Computed values

When the reaction HfCl4 → HfCl3* + Cl* (dissociative adsorption) on bare TiN(100) (1.16 nm² cell) is calculated with RPBE//r2SCAN+rVV10 (remark: not checked against measurements; its electronic state is in doubt), the ΔE_ads before reaction (negative if bound) is -1.36 eV and the reaction energy ΔE, separated reactants → product is -0.08 eV.
When TaCl5 on hydroxylated monoclinic HfO2(-111) with 2.3 terminal and 2.3 bridging OH per nm² (molecularly adsorbed at 0.76 per nm²) is calculated with RPBE-D3//r2SCAN+rVV10 (remark: not checked against measurements; a bond of the surface opens), the ΔE_ads (negative means binding) is -2.43 eV.
We ran DFT (r2SCAN) on amorphous Ru37Ta37N26 with one Ru atom replaced by Mg (averaged over the different sites) (remark: not checked against measurements; a learned potential made the glass; only 1 site gave a value; sites were chosen for an easy hop of the host's atom) and found that its impurity–vacancy binding energy with a neighboring V_Ru (positive values mean attraction) is 0.21 eV.
We ran r2SCAN+rVV10 on an isolated Mo adatom on Ta(110) with 25% Ag in the top layer (remark: this method missed its lab check on metal adatoms; the added element's arrangement is assumed) and found that its atomic adsorption energy with respect to the isolated atom (negative means binding) is -4.288 eV.
When the 8 O atoms (those within 4 Å of the defect) at an O vacancy (charge +2; the missing O was bonded to 2 Ga and 1 Zn; nearest metals Zn at 2.8 Å, Ga at 3.0 Å, Ga at 3.1 Å, Ga at 3.1 Å and Zn at 3.1 Å) in InGaZnO4 (amorphous, low density, 5.24 g/cm³) is calculated with DFT (r2SCAN) (remark: not checked against measurements; a learned potential made the glass; includes a lasting rearrangement of the glass; without the cell's charged background, about 0.2 eV higher per unit of positive charge), the mean initial-state ΔE_B(O 1s) relative to the same atoms with no defect is 0.09 eV.
When the initial uptake of bis(ethylcyclopentadienyl)ruthenium after the inhibitor hexamethyldisilazane (100 Pa; a full layer wherever it stays) on bare Cu(111) versus methylated amorphous SiO2 (a model of SiOCH), with 2.8 Si-CH3 and 1.4 OH per nm² (precursor at 10 Pa) is calculated with transition-state theory on optB88-vdW//r2SCAN+rVV10 (no better than guessing on published processes) (remark: r2SCAN+rVV10 missed its lab check on sticking probabilities; first steps on ideal surfaces, not a film's selectivity; one patch of a glass that a learned potential made; the limits are for a further step that takes 1 s or no time; the slab may have a lower form; this approach missed its lab check on selectivity; uptake on Cu(111) may be too high), the lower limit of the common logarithm of the Cu(111)-to-SiOCH uptake-rate ratio at 150 °C is 20.2, the lower limit of the common logarithm of the Cu(111)-to-SiOCH uptake-rate ratio at 250 °C is 15.5, the lower limit of the common logarithm of the Cu(111)-to-SiOCH uptake-rate ratio at 350 °C is 12.3, the maximum log10 ratio of uptake rates, Cu(111) over SiOCH, at 150 °C (upper bound) is 25.2, the maximum log10 ratio of uptake rates, Cu(111) over SiOCH, at 250 °C (upper bound) is 18.9 and the maximum log10 ratio of uptake rates, Cu(111) over SiOCH, at 350 °C (upper bound) is 15.1.
We ran DFT (r2SCAN) on Al-terminated θ-CuAl2(001) with one adsorbed O atom per cell (144 Å² surface cell) (remark: not checked against measurements) and found that its share of surface-reflected electrons that conserve k∥ is 0.87 and its interband reflection fraction for electrons is 0.20.
When a N-on-O antisite defect paired with H in an interstitial position (N_O–H_i) in Si2N2O (Cmc21, orthorhombic) (charge +1, spin 1/2, about Cs symmetry, nucleus: H with 1 N at 1.03 Å, part of the defect, 1.03 Å from the atom with the most spin) is calculated with DD-PBE0 on HSE06 geometries, the ¹H Fermi contact coupling is -47.0 MHz, the axial component b of the ¹H hyperfine tensor (with A∥ = a + 2b) is 23.7 MHz and the atomic spin population (Voronoi partitioning) is 0.029 electrons.
When one Cu atom on substrate-free graphene with a hexagonal six-atom vacancy whose 6 undercoordinated edge atoms are exchanged for O is calculated with rev-vdW-DF2 on r2SCAN+rVV10 geometries (remark: the same calculation in r2SCAN+rVV10 missed its lab check), the E_ads at the most favorable site, referenced to the isolated atom, positive for binding is 0.43 eV, the saddle-point energy for permeation relative to the free atom is -0.07 eV, the energy of the most strongly bound site measured from the adatom state on the pristine sheet is -0.04 eV and the relative energy of the pass-through transition state (zero: adatom on pristine sheet) is 0.31 eV.
We ran DFT (r2SCAN) on a substitutional Y impurity at the Hf site (Y_Hf) in HfZrO4 (Pc, monoclinic) (polar orthorhombic phase, Hf and Zr in alternate (001) planes, charge -1, atom: O with 1 Zr at 2.06 Å, 1 Hf at 2.07 Å and 1 Y at 2.16 Å, 2.2 Å from the defect) and found that its ground-state partial charge on oxygen from Bader analysis is -1.34 e and its change in O Bader charge relative to the perfect crystal is -0.02 e.
When ferroelectric t-PbTiO3(001) (P4mm) between (001)-oriented platinum plates with no voltage across them (17 cation planes thick, ending in TiO2, fcc Pt strained to fit the film, abrupt single-domain model, with Hf in place of all the outermost cations at its top interface, polarized away from the top interface, planes counted from the interface that the polarization points away from) is calculated with r2SCAN+rVV10 (remark: not checked against measurements), the DOS at the Fermi level in cation layer 1 is 0.029 per eV per cation, the DOS at the Fermi level in cation layer 2 is 0.0039 per eV per cation, the DOS at the Fermi level in cation layer 3 is 0.0014 per eV per cation, the DOS at the Fermi level in cation layer 4 is 7.3e-05 per eV per cation, the DOS at the Fermi level in cation layer 5 is 2e-05 per eV per cation and the DOS at the Fermi level in cation layer 6 is 2.4e-06 per eV per cation.
When a Ti substitutional (Ti_Ge) in Ge (neutral charge state, defect density 1×10²⁰ cm⁻³) is calculated with PBEsol (partly with r2SCAN force constants) + T-matrix and Boltzmann transport (remark: the same calculation in r2SCAN missed its lab check; from a small supercell, whose images affect the defect strongly; the host's gap nearly or wholly closes in this functional), the phonon thermal conductivity k_ph at 300 K for a Casimir length of 20 nm is 5.44 W/(m K), the phonon thermal conductivity k_ph at 300 K for a Casimir length of 100 nm is 9.45 W/(m K) and the phonon thermal conductivity k_ph at 300 K for a Casimir length of 1000 nm is 14.5 W/(m K).